Calculated properties

Calculations on Mg4Rh5Sn [P4/mmm, #123] with r2SCAN meta-GGA yield a Mg–Rh nearest-neighbor distance of 2.66 Å and a Rh–Sn nearest-neighbor distance of 2.70 Å.

Calculations on C40 VGe2 [P6422] with r2SCAN meta-GGA yield a formation energy of -0.13 eV atom⁻¹.